Simulation summary

* Rb₂Co₃F₈ (C2/m): r2SCAN+U calculated smallest valence-to-conduction band separation at the same k-point 3.73 eV
* Y(OH)₃ (R3̄): r2SCAN shifted to the HSE06 gap threshold energy for direct absorption of 1 per micrometer 6.92 eV, calculated onset energy in excess of the band gap Eg 0.21 eV, threshold energy for direct absorption of 10 per micrometer 7.80 eV, α_dir(589 nm) 0.00 per μm, η_max of an ideal 0.5 μm thick solar cell (direct transitions only) 0.0 %
* MgTiRh (P4/nmm): r²SCAN plasma energy ħω_p 3.26 eV, square root of the mean-square Fermi velocity 3.59 ×10⁵ m/s, product of resistivity and mean free path 17.9 ×10⁻¹⁶ Ω m², ωp,min 2.25 eV, Drude plasma energy (maximum over directions) 3.66 eV, electrical resistivity times electron mean free path (ρ·λ) for transport along the best axis 14.6 ×10⁻¹⁶ Ω m²
* NaGdP₂S₆ (P1̄): r²SCAN paramagnetic Curie temperature θp 1.3 K